optB88-vdW gives the (11-20) surface of BaSc2S3 in P-3m1 (7.6 Å film) a density of states within about 0.2 eV of the Fermi level of 0.649 states/eV per atom. HISS predicts that the (100) surface of Sc4SiPS2 in I-4m2 (7.9 Å film) (remark: doubtful) has a density of states within about 0.2 eV of the Fermi level of 0.222 states/eV per atom. r2SCAN gives InScTe$_{2}$ in R-3m a density of states within about 0.2 eV of the Fermi level of 0.211 states/eV per atom, a mean Fermi velocity of 2.449 10⁵ m/s, a shear modulus (Hill average) of 22.87 GPa, a Young's modulus (Hill average) of 56.08 GPa, an elastic constant C11 of 66.13 GPa and an elastic constant C12 of 17.64 GPa. PBEsol predicts that rutile O$_{2}$W(1 0 1) surface (9.4 Å film) has a density of states within about 0.2 eV of the Fermi level of 0.196 states/eV per atom. HSE12s gives the (001) surface of Ca3MgIn in Cmcm (10.9 Å film) a density of states within about 0.2 eV of the Fermi level of 0.551 states/eV per atom. PBEsol gives a film, in (110) orientation, of CoFe (about 8 Å thick, with Mn for the outermost Fe) (remark: doubtful) a density of states within about 0.2 eV of the Fermi level of 0.790 states/eV per atom. r2SCAN gives the (100) surface of Ca2PtAu in P21/m (10.8 Å film) (remark: doubtful) a density of states within about 0.2 eV of the Fermi level of 0.357 states/eV per atom. GAM gives Ag$_{2}$BaInMg in I-4m2 a density of states within about 0.2 eV of the Fermi level of 0.592 states/eV per atom. r2SCAN+D4 gives LiO$_{2}$(0 0 1) surface in Pa-3 (12.0 Å film) a density of states within about 0.2 eV of the Fermi level of 0.351 states/eV per atom. HISS gives the (001) surface of CoTi2S4 in C2/m (10.2 Å film) a density of states within about 0.2 eV of the Fermi level of 0.314 states/eV per atom. HSE06 gives PtRh$_{3}$ in P4/mmm a density of states within about 0.2 eV of the Fermi level of 0.806 states/eV per atom and a mean Fermi velocity of 6.688 10⁵ m/s. r2SCAN gives GaSc$_{3}$(1 1 1) surface in Pm-3m (10.0 Å film) a density of states within about 0.2 eV of the Fermi level of 1.446 states/eV per atom. PBEsol predicts that Fe3Co2Pd in P4/mmm has a density of states within about 0.2 eV of the Fermi level of 0.688 states/eV per atom, a spin polarisation near the Fermi level of -56.54 %, a shear modulus (Hill average) of 91.29 GPa, a Young's modulus (Hill average) of 238.7 GPa, an elastic constant C11 of 311.4 GPa and an elastic constant C12 of 119.9 GPa. r2SCAN gives AuIrLa$_{3}$ in Cmcm a density of states within about 0.2 eV of the Fermi level of 0.803 states/eV per atom. r2SCAN+SOC predicts that MgScZr$_{2}$(1 1 0) surface in P4mm (8.9 Å film) has a density of states within about 0.2 eV of the Fermi level of 1.396 states/eV per atom. MS-B86bl gives N$_{3}$Sc$_{2}$Zr(0 0 1) surface in Immm (9.5 Å film) a density of states within about 0.2 eV of the Fermi level of 0.300 states/eV per atom. LDA predicts that Au$_{3}$Sb$_{2}$(0 1 0) surface in Ibam (22.7 Å film) has a density of states within about 0.2 eV of the Fermi level of 0.441 states/eV per atom. r2SCAN+SOC gives In$_{3}$Sb$_{2}$(10-10) surface in P-3m1 (12.7 Å film) (remark: doubtful) a density of states within about 0.2 eV of the Fermi level of 0.332 states/eV per atom. LDA predicts that ordered CdS$_{0.25}$Se$_{0.75}$ in C2/m has a density of states within about 0.2 eV of the Fermi level of 0.291 states/eV per atom. r2SCAN+rVV10 gives the (10-10) surface of TaNi3 in P63/mmc (8.8 Å film) a density of states within about 0.2 eV of the Fermi level of 0.452 states/eV per atom. PBEsol predicts that Ga$_{2}$PdRu(1 1 0) surface in Fm-3m (6.4 Å film) (remark: doubtful) has a density of states within about 0.2 eV of the Fermi level of 0.565 states/eV per atom. vdW-DF-C09 gives the (10-10) surface of MgYTl in P-62m (12.9 Å film) a density of states within about 0.2 eV of the Fermi level of 0.645 states/eV per atom. SCAN+rVV10 predicts that the (10-10) surface of SrPt3Si2 in P63/mmc (10.9 Å film) has a density of states within about 0.2 eV of the Fermi level of 0.502 states/eV per atom. r2SCAN+SOC gives the (11-20) surface of LaAlSi2 in P-3m1 (8.3 Å film) a density of states within about 0.2 eV of the Fermi level of 0.369 states/eV per atom.